* monoclinic In3Ni4Sn3 [P2/c], superlattice with 2/2 periodicity: DFT (r2SCAN) mean distance from In to its 6 nearest neighbours 2.757 Å, mean distance from Sn to its 6 nearest neighbours 2.709 Å